{"formula": "thallium lanthanum oxide (TlLaO2)", "sg": "P-3m1", "xc": "r2SCAN+rVV10", "ρ [g cm⁻³]": 8.15, "decomposition energy (negative if stable) [meV/atom]": 17, "cohesion energy [eV per atom]": 5.64}
{"formula": "nickel rhodium telluride (NiRhTe4)", "sg": "C2/m", "xc": "r2SCAN+rVV10", "ρ [g cm⁻³]": 7.92, "decomposition energy (negative if stable) [meV/atom]": 9, "cohesion energy [eV per atom]": 3.81, "density of states at the Fermi energy [per eV per atom]": 0.37}
{"formula": "C3Cl6", "sg": "Cm", "xc": "r2SCAN+rVV10", "ρ [g cm⁻³]": 2.19, "decomposition energy (negative if stable) [meV/atom]": 158, "cohesion energy [eV per atom]": 3.55}
{"formula": "cobalt titanium tantalum telluride (Co2TiTa2Te4)", "sg": "P-3m1", "xc": "r2SCAN+rVV10", "ρ [g cm⁻³]": 7.98, "decomposition energy (negative if stable) [meV/atom]": 41, "cohesion energy [eV per atom]": 5.08, "density of states at the Fermi energy [per eV per atom]": 0.24}
{"formula": "AgBi2O2Cl3", "sg": "P4/nmm", "xc": "r2SCAN+rVV10", "ρ [g cm⁻³]": 7.16, "decomposition energy (negative if stable) [meV/atom]": 9, "cohesion energy [eV per atom]": 3.52}
{"formula": "K2NiF4-type SrLaCoO4", "sg": "I4mm", "xc": "r2SCAN+U", "ρ [g cm⁻³]": 6.53}
{"formula": "cesium vanadium tungsten oxide (CsVWO6)", "sg": "Imma", "xc": "r2SCAN", "ρ [g cm⁻³]": 6.00, "cohesion energy [eV per atom]": 5.80}
{"formula": "zirconium tantalum carbide (Zr4Ta2C5)", "sg": "C2/m", "xc": "r2SCAN", "ρ [g cm⁻³]": 8.83, "decomposition energy (negative if stable) [meV/atom]": -2, "cohesion energy [eV per atom]": 7.90, "density of states at the Fermi energy [per eV per atom]": 0.25}
{"formula": "actinium cobalt chromium oxide (Ac2CoCrO6)", "sg": "R-3", "xc": "r2SCAN+U", "ρ [g cm⁻³]": 9.15, "decomposition energy (negative if stable) [meV/atom]": 10}
{"formula": "Cs-Bi compound CsBi", "sg": "P21/c", "xc": "PBE", "ρ [g cm⁻³]": 5.34, "decomposition energy (negative if stable) [meV/atom]": 1, "cohesion energy [eV per atom]": 2.02}
{"formula": "NaInSn2", "sg": "P212121", "xc": "r2SCAN", "ρ [g cm⁻³]": 5.19, "decomposition energy (negative if stable) [meV/atom]": 2, "cohesion energy [eV per atom]": 2.71}
{"formula": "iron telluride (FeTe)", "sg": "I-4m2", "experiment": "FeTe (P4/nmm): cohesive energy = 650 kJ/mol (heats of formation); FeTe (tetragonal, P4/nmm): density = 6.8 g/cm³ (298 K)", "xc": "r2SCAN", "ρ [g cm⁻³]": 5.42, "cohesion energy [eV per atom]": 3.42}
{"formula": "Li5Mg3MoO8F", "sg": "R3", "xc": "r2SCAN", "ρ [g cm⁻³]": 3.56, "decomposition energy (negative if stable) [meV/atom]": 54, "cohesion energy [eV per atom]": 4.91}
{"formula": "niobium osmium hydride (Nb3Os5H2)", "sg": "Cmmm", "xc": "r2SCAN", "ρ [g cm⁻³]": 15.97, "cohesion energy [eV per atom]": 6.49, "density of states at the Fermi energy [per eV per atom]": 0.50}
{"formula": "Li2Fe2OSe3", "sg": "C2", "xc": "r2SCAN", "ρ [g cm⁻³]": 4.08, "cohesion energy [eV per atom]": 3.91}
{"formula": "orthorhombic PbF2", "experiment": "density = 8240 kg/m³ (orthorhombic, 298 K), cohesive energy = 244.2 kcal/mol (PbCl2 type)", "xc": "r2SCAN", "ρ [g cm⁻³]": 8.50, "cohesion energy [eV per atom]": 4.08}